TASK run on V_O complex with 2 N replacing 2 neighboring O, near the a-HfO2/a-InGaZn4O7 interface, 0.6 Å into the amorphous InGaZn4O7 from interface 1 (remark: one site in one model; the defect moves or rebonds away from this site; includes a wider rearrangement of the stack; the same calculation in HSE06 missed its lab check) finished: transition level above valence band of amorphous InGaZn4O7 (+2/0) = 1.24 eV
DFT-HSE06 run on oxygen vacancy with incorporated nitrogen near the interface between amorphous Al2O3 and the amorphous InGaZn4O7 beneath it, 2.2 Å into the amorphous InGaZn4O7 from interface 1 (remark: one site in one model; the glass itself may hold the carrier; this method missed its lab check) finished: transition level above valence band of amorphous InGaZn4O7 (0/-1) = 1.75 eV